According to DD-PBE0 on HSE06 geometries, the Cr_Ge defect in Ge (at the measured lattice, charge 0, spin 1, about Td symmetry) (remark: may be spin-contaminated) has a combined contribution of all chromium atoms to the net spin magnetisation of 3.15 electrons and a combined contribution of all germanium atoms to the net spin magnetisation of -1.15 electrons.